isolated Mo atom adsorbed on the basal plane of single-layer 1T-ZrS$_2$
functional: transition-state theory on HSE06//r2SCAN+rVV10 with r2SCAN+rVV10's prefactor
remark: the same calculation in r2SCAN+rVV10 missed its lab check on barriers; assumes that the spin changes freely along the path
adatom hop rate per path along the easy diffusion direction at 25 °C: 1.3e-14 s⁻¹
adatom hop rate per path along the easy diffusion direction at 100 °C: 3e-09 s⁻¹
adatom hop rate per path along the easy diffusion direction at 250 °C: 0.0039 s⁻¹
adatom hop rate per path along the easy diffusion direction at 400 °C: 9.4 s⁻¹

isolated Fe atom adsorbed on the basal plane of single-layer 1T-PtSe$_2$
functional: transition-state theory on PBEsol with r2SCAN+rVV10's prefactor
remark: the same calculation in r2SCAN+rVV10 missed its lab check on barriers
adatom hop rate per path along the easy diffusion direction at 25 °C: 61 s⁻¹
adatom hop rate per path along the easy diffusion direction at 100 °C: 8900 s⁻¹
adatom hop rate per path along the easy diffusion direction at 250 °C: 2.6e+06 s⁻¹
adatom hop rate per path along the easy diffusion direction at 400 °C: 6.1e+07 s⁻¹

a single Cl adatom on bare WC(0001), ending in W
functional: transition-state theory on rev-vdW-DF2 with r2SCAN+rVV10's prefactor
remark: the same calculation in r2SCAN+rVV10 missed its lab check on barriers
adatom hop rate per path along the easy diffusion direction at 25 °C: 160 s⁻¹
adatom hop rate per path along the easy diffusion direction at 100 °C: 22000 s⁻¹
adatom hop rate per path along the easy diffusion direction at 250 °C: 6.2e+06 s⁻¹
adatom hop rate per path along the easy diffusion direction at 400 °C: 1.4e+08 s⁻¹

a single Mn adatom on Os(0001)
functional: transition-state theory on RPBE with r2SCAN+rVV10's prefactor
remark: the same calculation in r2SCAN+rVV10 missed its lab check on barriers
adatom hop rate per path along the easy diffusion direction at 25 °C: 8.4e+08 s⁻¹
adatom hop rate per path along the easy diffusion direction at 100 °C: 4.2e+09 s⁻¹
adatom hop rate per path along the easy diffusion direction at 250 °C: 2.6e+10 s⁻¹
adatom hop rate per path along the easy diffusion direction at 400 °C: 7.3e+10 s⁻¹

single Rh atom adsorbed on Re(0001)
functional: transition-state theory on r2SCAN+rVV10
remark: this method missed its lab check on barriers
adatom hop rate per path along the easy diffusion direction at 25 °C: 1100 s⁻¹
adatom hop rate per path along the easy diffusion direction at 100 °C: 88000 s⁻¹
adatom hop rate per path along the easy diffusion direction at 250 °C: 1.3e+07 s⁻¹
adatom hop rate per path along the easy diffusion direction at 400 °C: 2.2e+08 s⁻¹

a single P adatom on Mo(100)
functional: transition-state theory on r2SCAN+rVV10 with PBEsol's prefactor
remark: this method missed its lab check on barriers; the slab's magnetism may be an artefact
adatom hop rate per path along the easy diffusion direction at 25 °C: 2.3e-18 s⁻¹
adatom hop rate per path along the easy diffusion direction at 100 °C: 3.1e-12 s⁻¹
adatom hop rate per path along the easy diffusion direction at 250 °C: 3e-05 s⁻¹
adatom hop rate per path along the easy diffusion direction at 400 °C: 0.23 s⁻¹

single Sn atom adsorbed on Zn(0001)
functional: transition-state theory on RPBE with r2SCAN+rVV10's prefactor
remark: the same calculation in r2SCAN+rVV10 missed its lab check on barriers; only a scale, as the barrier is under 3 kT
adatom hop rate per path along the easy diffusion direction at 25 °C: 3.2e+11 s⁻¹
adatom hop rate per path along the easy diffusion direction at 100 °C: 4.5e+11 s⁻¹
adatom hop rate per path along the easy diffusion direction at 250 °C: 6.7e+11 s⁻¹
adatom hop rate per path along the easy diffusion direction at 400 °C: 8.3e+11 s⁻¹

isolated Si atom adsorbed on the basal plane of single-layer 1T-SnS$_2$
functional: transition-state theory on rev-vdW-DF2 with r2SCAN+rVV10's prefactor
remark: the same calculation in r2SCAN+rVV10 missed its lab check on barriers
adatom hop rate per path along the easy diffusion direction at 25 °C: 4.5e+06 s⁻¹
adatom hop rate per path along the easy diffusion direction at 100 °C: 7.6e+07 s⁻¹
adatom hop rate per path along the easy diffusion direction at 250 °C: 1.9e+09 s⁻¹
adatom hop rate per path along the easy diffusion direction at 400 °C: 1.1e+10 s⁻¹

single Co adatom on Ta(110) with Mo in a quarter of its top layer
functional: transition-state theory on PBEsol with r2SCAN+rVV10's prefactor
remark: not checked against measurements; functionals disagree on its spin; the added element's arrangement is assumed
adatom hop rate per path along the easy diffusion direction at 25 °C: 1.0 s⁻¹
adatom hop rate per path along the easy diffusion direction at 100 °C: 320 s⁻¹
adatom hop rate per path along the easy diffusion direction at 250 °C: 220000 s⁻¹
adatom hop rate per path along the easy diffusion direction at 400 °C: 8.6e+06 s⁻¹

one adsorbed Ti atom on a (111)-oriented Al substrate compressed by 1.5% along both in-plane directions
functional: transition-state theory on RPBE with r2SCAN+rVV10's prefactor
remark: not checked against measurements
adatom hop rate per path along the easy diffusion direction at 25 °C: 2.2e+10 s⁻¹
adatom hop rate per path along the easy diffusion direction at 100 °C: 5.9e+10 s⁻¹

single N atom adsorbed on clean RuAl(110)
functional: transition-state theory on rev-vdW-DF2
remark: the same calculation in r2SCAN+rVV10 missed its lab check on barriers
adatom hop rate per path along the easy diffusion direction at 25 °C: 9.5e-08 s⁻¹
adatom hop rate per path along the easy diffusion direction at 100 °C: 0.00097 s⁻¹
adatom hop rate per path along the easy diffusion direction at 250 °C: 36 s⁻¹
adatom hop rate per path along the easy diffusion direction at 400 °C: 12000 s⁻¹

a single Au adatom on Ag(111) under 1.5% of biaxial compression
functional: transition-state theory on PBEsol with r2SCAN+rVV10's prefactor
remark: not checked against measurements
adatom hop rate per path along the easy diffusion direction at 25 °C: 5.3e+10 s⁻¹

single Bi adatom on diamond(111):H with every top C atom bearing one H
functional: transition-state theory on r2SCAN+rVV10
remark: this method missed its lab check on barriers; a barrier under about 0.01 eV isn't resolved; the prefactor is assumed, and may be tenfold off; only a scale, as the barrier is under 3 kT
adatom hop rate per path along the easy diffusion direction at 25 °C: 6.2e+12 s⁻¹
adatom hop rate per path along the easy diffusion direction at 100 °C: 7.8e+12 s⁻¹
adatom hop rate per path along the easy diffusion direction at 250 °C: 1.1e+13 s⁻¹
adatom hop rate per path along the easy diffusion direction at 400 °C: 1.4e+13 s⁻¹

single adatom of Co on the Ir(111) substrate capped with one pseudomorphic Ru layer
functional: transition-state theory on PBEsol with r2SCAN+rVV10's prefactor
remark: not checked against measurements; the added element's arrangement is assumed
adatom hop rate per path along the easy diffusion direction at 25 °C: 5.9e+06 s⁻¹
adatom hop rate per path along the easy diffusion direction at 100 °C: 8.4e+07 s⁻¹
adatom hop rate per path along the easy diffusion direction at 250 °C: 1.7e+09 s⁻¹
adatom hop rate per path along the easy diffusion direction at 400 °C: 9.3e+09 s⁻¹

a single W adatom on Ru(0001) with Ge in a quarter of its top layer
functional: transition-state theory on RPBE
remark: not checked against measurements; the added element's arrangement is assumed; the prefactor is assumed, and may be tenfold off
adatom hop rate per path along the easy diffusion direction at 25 °C: 1.1 s⁻¹
adatom hop rate per path along the easy diffusion direction at 100 °C: 510 s⁻¹
adatom hop rate per path along the easy diffusion direction at 250 °C: 590000 s⁻¹
adatom hop rate per path along the easy diffusion direction at 400 °C: 3.2e+07 s⁻¹

single W adatom on Cu(100) with Pt in a quarter of its top layer
functional: transition-state theory on PBEsol
remark: not checked against measurements; a lower site may have been missed; the adatom is metastable, as it's lower once it enters or rearranges the surface; functionals disagree on its spin; the added element's arrangement is assumed; the prefactor is assumed, and may be tenfold off
adatom hop rate per path along the easy diffusion direction at 25 °C: 0.00035 s⁻¹
adatom hop rate per path along the easy diffusion direction at 100 °C: 0.82 s⁻¹
adatom hop rate per path along the easy diffusion direction at 250 °C: 6000 s⁻¹
adatom hop rate per path along the easy diffusion direction at 400 °C: 900000 s⁻¹

a single Ir adatom on Au(111) under 1.5% of biaxial tension
functional: transition-state theory on RPBE with r2SCAN+rVV10's prefactor
remark: not checked against measurements; functionals disagree on its spin; only a scale, as the barrier is under 3 kT
adatom hop rate per path along the easy diffusion direction at 250 °C: 1.4e+11 s⁻¹
adatom hop rate per path along the easy diffusion direction at 400 °C: 2.7e+11 s⁻¹

a single Mg adatom on bare β-Mo2N(001)
functional: transition-state theory on RPBE with rev-vdW-DF2's prefactor
remark: the same calculation in r2SCAN+rVV10 missed its lab check on barriers
adatom hop rate per path along the easy diffusion direction at 25 °C: 2.3e+07 s⁻¹
adatom hop rate per path along the easy diffusion direction at 100 °C: 2.7e+08 s⁻¹
adatom hop rate per path along the easy diffusion direction at 250 °C: 4.7e+09 s⁻¹
adatom hop rate per path along the easy diffusion direction at 400 °C: 2.2e+10 s⁻¹